Computed values

MgAgCl3 (R-3, no. 148), neutral vacant Cl site (Va_Cl), relative to the pure elements, supercell of 40 atoms by LDA (remark: doubtful: it includes the strain energy of another functional's geometry) -> E_f 3.87 eV
Pb2CdSe2Te (Immm, no. 71), neutral Te-on-Se antisite (Te_Se), relative to the pure elements, supercell of 30 atoms by SG4 (remark: doubtful: it includes the strain energy of another functional's geometry) -> E_f 0.25 eV
In2AsSb (Pm), neutral Sb-on-In antisite (site 3 of 6), 24-atom cell, from the pure elements by r2SCAN -> E_f 1.85 eV
Sc2GeN (R-3m, no. 166), neutral Ge-on-N antisite (Ge_N), relative to the pure elements, supercell of 28 atoms by PBEsol -> E_f 5.27 eV
Au2InSn3 (P-6m2, no. 187), neutral In-on-Au antisite (In_Au) (next to 1 Au, 1 In and 6 Sn), relative to the pure elements, supercell of 36 atoms by WC (remark: doubtful: it includes the strain energy of another functional's geometry) -> E_f 0.29 eV
TiAl3N4 (I4/mmm, no. 139), neutral vacant Al site (Va_Al) (site 1 of 2), relative to the pure elements, supercell of 40 atoms by PET-OMat-S (machine-learned potential) -> E_f 0.47 eV
SbTeBr (C2/m, no. 12), neutral vacant Te site (Va_Te), relative to the pure elements, supercell of 36 atoms by PET-MAD-S 1.6+D3(BJ) (machine-learned potential) -> E_f 1.39 eV
Nb6WIr (Amm2, no. 38), neutral H interstitial (H_i), relative to the pure elements, supercell of 32 atoms by LDA (remark: doubtful: it includes the strain energy of another functional's geometry) -> E_f -0.56 eV
CrPd14Te (P4/mmm, no. 123), neutral Te-on-Pd antisite (Te_Pd) (site 3 of 5), relative to the pure elements, supercell of 32 atoms by SevenNet-0 (machine-learned potential) -> E_f -0.85 eV
YFeIn5 (P4/mmm, no. 123), neutral B interstitial (B_i), relative to the pure elements, supercell of 28 atoms by BLYP (remark: doubtful: it includes the strain energy of another functional's geometry) -> E_f 1.98 eV
Zr3NiCu2Al3 (P31m), neutral Cu-on-Zr antisite, 27-atom cell, from the pure elements by LDA (remark: doubtful: it includes the strain energy of another functional's geometry) -> E_f 2.51 eV
Sr5Ag2In (Fmmm, no. 69), neutral vacant In site (Va_In), relative to the pure elements, supercell of 32 atoms by r2SCAN+D4 -> E_f 1.87 eV
Mg2Au4Sn (C2/m), neutral Au vacancy (next to 8 Au and 6 Mg), 42-atom cell, from the pure elements by AM05 (remark: doubtful: it includes the strain energy of another functional's geometry) -> E_f 0.82 eV
Rh2Pt (Pnma, no. 62), neutral Rh-on-Pt antisite (Rh_Pt), 24-atom simulation cell, Rh-rich chemical potentials by r2SCAN+SOC (remark: doubtful: it includes the strain energy of another functional's geometry) -> E_f -0.01 eV
TiNbZnSn (Pmmm), neutral Sn-on-Zn antisite, 32-atom cell, from the pure elements by r2SCAN -> E_f 0.83 eV
Au4Cu (I4/mmm, no. 139), neutral vacant Au site (Va_Au) (next to 12 Au), 25-atom simulation cell, Au-rich chemical potentials by PBEsol -> E_f 0.61 eV
CoNi2AgAl4 (P4/mmm, no. 123), neutral vacant Ag site (Va_Ag), relative to the pure elements, supercell of 32 atoms by MACE-MPA-0 (machine-learned potential) -> E_f 0.09 eV
PbCdSTe (Pmm2, no. 25), neutral vacant S site (Va_S) (next to 2 Cd and 4 Pb), relative to the pure elements, supercell of 32 atoms by MS1 (remark: doubtful: it includes the strain energy of another functional's geometry) -> E_f 1.47 eV
La8SiGe5 (I-4, no. 82), neutral H interstitial (H_i), relative to the pure elements, supercell of 28 atoms by LDA (remark: doubtful: it includes the strain energy of another functional's geometry) -> E_f -0.47 eV
Ca5Ge3 (I4/mcm, no. 140), neutral He interstitial (He_i), 32-atom simulation cell, Ge-rich chemical potentials by LAK (remark: doubtful: it includes the strain energy of another functional's geometry) -> E_f 0.41 eV
BaSrMn2O5 (P4/mmm), neutral Sr interstitial, 36-atom cell, from the pure elements by HSE06 (remark: not the ground state; doubtful: it includes the strain energy of another functional's geometry) -> E_f 2.55 eV
FeCoSb4 (P2/m, no. 10), neutral Co-on-Fe antisite (Co_Fe), relative to the pure elements, supercell of 24 atoms by PBEsol -> E_f -0.35 eV
SrMg4La (F-43m, no. 216), neutral native Mg interstitial (Mg_i), relative to the pure elements, supercell of 24 atoms by r2SCAN+D3(BJ)-ATM -> E_f 2.06 eV
In3Al2N5 (R-3m), neutral N vacancy (site 3 of 3), 40-atom cell, from the pure elements by SevenNet-0+D3(BJ) (machine-learned potential) -> E_f 2.86 eV